r2SCAN+rVV10 gives orthorhombic SrPdSnSb [#63] a mean Bader charge (Sr) of 1.41 e, a mean Bader charge (Pd) of -0.94 e, a mean Bader charge (Sn) of 0.17 e and a mean Bader charge (Sb) of -0.65 e.
r2SCAN predicts that Au4Ga2Sn5 [C2/m] has a mean Bader charge (Au) of -0.90 e, a mean Bader charge (Ga) of 0.57 e and a mean Bader charge (Sn) of 0.50 e.
r2SCAN+U predicts that monoclinic LaNiF₅ [#15] has a mean Bader charge (La) of 2.39 e, a mean Bader charge (Ni) of 1.52 e and a mean Bader charge (F) of -0.78 e.
r2SCAN+rVV10 predicts that BaLaCuS3 [Pnma] has a mean Bader charge (Ba) of 1.48 e, a mean Bader charge (La) of 1.88 e, a mean Bader charge (Cu) of 0.41 e and a mean Bader charge (S) of -1.25 e.
r2SCAN gives monoclinic Ti₄Cr₂Al₃C₃ [#15] a mean Bader charge (Ti) of 1.43 e, a mean Bader charge (Cr) of 0.66 e, a mean Bader charge (Al) of -0.51 e and a mean Bader charge (C) of -1.84 e.
r2SCAN gives hexagonal V₁₂Al₃C₈ [#193] a mean Bader charge (V) of 1.22 e, a mean Bader charge (Al) of -0.26 e and a mean Bader charge (C) of -1.74 e.
r2SCAN predicts that orthorhombic Ba₆Au₅ [#71] has a mean Bader charge (Ba) of 1.16 e and a mean Bader charge (Au) of -1.39 e.
r2SCAN predicts that tetragonal Ti₆IrPd [#139] has a mean Bader charge (Ti) of 0.60 e, a mean Bader charge (Ir) of -2.08 e and a mean Bader charge (Pd) of -1.34 e.
r2SCAN+rVV10 gives rhombohedral BaSrPtAl [#160] a mean Bader charge (Ba) of 0.87 e, a mean Bader charge (Sr) of 0.91 e, a mean Bader charge (Pt) of -2.85 e and a mean Bader charge (Al) of 1.07 e.
r2SCAN+rVV10 gives C6H18Cl2MnN18O4 [P3] a mean Bader charge (Mn) of 1.48 e, a mean Bader charge (C) of 1.35 e, a mean Bader charge (O) of -1.06 e, a mean Bader charge (N) of -0.84 e, a mean Bader charge (H) of 0.40 e and a mean Bader charge (Cl) of 1.27 e.
r2SCAN+rVV10 predicts that rhombohedral As₈Te₃ [#166] has a mean Bader charge (As) of 0.04 e and a mean Bader charge (Te) of -0.10 e.
r2SCAN+rVV10 predicts that InRhI6 [C2] has a mean Bader charge (In) of 1.19 e, a mean Bader charge (Rh) of 0.33 e and a mean Bader charge (I) of -0.25 e.